{"formula": "non-crystalline In-Zn oxide of metal composition In:Zn = 1:5", "case": "12 In atoms, defect-free, quenched sample 3", "xc": "r²SCAN", "remark": "not checked against measurements; a learned potential made the glass", "initial-state In 1s core-electron binding energy (CEBE) relative to the mean of all In atoms, averaged across the 6 with bonds to 5 O [eV]": 0.27, "initial-state In 1s core-electron binding energy (CEBE) relative to the mean of all In atoms, averaged across the 6 with bonds to 6 O [eV]": -0.27}